| crystal | system | theory | r(Ga–N_leaving) [Å] |
|---|---|---|---|
| first intermediate, Ga-N oxidation of GaCl₂(H₂O)-NH₂ (GaN cluster) by Br₂, aq. | 3 further explicit waters, etchant at 1 mol/L, multistep oxidation; at this point: with the bond whole and no new group other than water on the metal | B3LYP-D4/C-PCM | 1.952 |